Simulation summary

According to PBEsol+DMFT, Nb8Re (I4/mmm, tetragonal) has a maximum long-time d-shell magnetic moment in the paramagnetic phase of 0.109 Bohr magnetons, a largest unscreened (instantaneous) d-shell local moment of 1.736 Bohr magnetons and an effective mass enhancement of 1.105.
At the PBEsol+DMFT level, CoMoNbTi (P4mm, tetragonal) shows a maximum long-time d-shell magnetic moment in the paramagnetic phase of 0.279 Bohr magnetons, a largest unscreened (instantaneous) d-shell local moment of 1.730 Bohr magnetons and an effective mass enhancement of 1.276.
At the PBEsol+DMFT level, HfRuSi (P-62m, hexagonal) shows a maximum long-time d-shell magnetic moment in the paramagnetic phase of 0.057 Bohr magnetons, a largest unscreened (instantaneous) d-shell local moment of 1.472 Bohr magnetons and an effective mass enhancement of 1.072.
At the PBEsol+DMFT level, CoHfMnPt (Pmmm, orthorhombic) shows a maximum long-time d-shell magnetic moment in the paramagnetic phase of 3.164 Bohr magnetons and a largest unscreened (instantaneous) d-shell local moment of 3.396 Bohr magnetons.
At the PBEsol+DMFT level, NbPdSi (Pnma, orthorhombic) ((010)-plane biaxial strain: -1.2%) shows a maximum long-time d-shell magnetic moment in the paramagnetic phase of 0.135 Bohr magnetons, a largest unscreened (instantaneous) d-shell local moment of 1.745 Bohr magnetons and an effective mass enhancement of 1.102.
According to PBEsol+DMFT, barium vanadium sulfide (BaVS3) (Pm-3m, cubic) (at 2 GPa) has a maximum long-time d-shell magnetic moment in the paramagnetic phase of 0.431 Bohr magnetons, a largest unscreened (instantaneous) d-shell local moment of 1.845 Bohr magnetons and an effective mass enhancement of 1.361.
According to PBEsol+DMFT, δ-vanadium nitride (at 12 GPa) has a maximum long-time d-shell magnetic moment in the paramagnetic phase of 0.339 Bohr magnetons, a largest unscreened (instantaneous) d-shell local moment of 1.755 Bohr magnetons and an effective mass enhancement of 1.486.
According to PBEsol+DMFT, Fe (Fm-3m) has a maximum long-time d-shell magnetic moment in the paramagnetic phase of 0.601 Bohr magnetons, a largest unscreened (instantaneous) d-shell local moment of 1.915 Bohr magnetons and an effective mass enhancement of 1.872.
According to PBEsol+DMFT, MoNb2S2Se4 (P3m1, trigonal) (uniaxial [11-20] strain of +1.2%) has a maximum long-time d-shell magnetic moment in the paramagnetic phase of 0.260 Bohr magnetons, a largest unscreened (instantaneous) d-shell local moment of 1.758 Bohr magnetons and an effective mass enhancement of 1.170.
According to PBEsol+DMFT, Co3Zn4 (R-3m, rhombohedral) (same cell size and shape as Ir3Zn4) (remark: doubtful: a control may not isolate what it is meant to, or may not be quite as described) has a maximum long-time d-shell magnetic moment in the paramagnetic phase of 0.728 Bohr magnetons, a largest unscreened (instantaneous) d-shell local moment of 1.507 Bohr magnetons and an effective mass enhancement of 2.221.
At the PBEsol+DMFT level, FeNi3PdTi3 (P4mm, tetragonal) (same cell size and shape as Mn3FePdNi3) shows a maximum long-time d-shell magnetic moment in the paramagnetic phase of 2.465 Bohr magnetons and a largest unscreened (instantaneous) d-shell local moment of 2.692 Bohr magnetons.
At the PBEsol+DMFT level, V6NiP (P3) shows a maximum long-time d-shell magnetic moment in the paramagnetic phase of 0.298 Bohr magnetons, a largest unscreened (instantaneous) d-shell local moment of 1.880 Bohr magnetons and an effective mass enhancement of 1.299.
According to PBEsol+DMFT, AgCoCu (I4mm, tetragonal) (at 8 GPa) has a maximum long-time d-shell magnetic moment in the paramagnetic phase of 1.438 Bohr magnetons, a largest unscreened (instantaneous) d-shell local moment of 1.773 Bohr magnetons and an effective mass enhancement of 6.039.
According to PBEsol+DMFT, Br4CrLi2 (C2/m, monoclinic) (under biaxial strain of +1.6% in the (010) plane, other dimensions fixed) has a maximum long-time d-shell magnetic moment in the paramagnetic phase of 3.995 Bohr magnetons and a largest unscreened (instantaneous) d-shell local moment of 4.050 Bohr magnetons.
According to PBEsol+DMFT, Zr2NbMn2 (Immm) has a maximum long-time d-shell magnetic moment in the paramagnetic phase of 0.271 Bohr magnetons, a largest unscreened (instantaneous) d-shell local moment of 1.997 Bohr magnetons and an effective mass enhancement of 1.198.
At the PBEsol+DMFT level, Ta3MoN2 (P3m1) shows a maximum long-time d-shell magnetic moment in the paramagnetic phase of 0.143 Bohr magnetons, a largest unscreened (instantaneous) d-shell local moment of 1.777 Bohr magnetons and an effective mass enhancement of 1.063.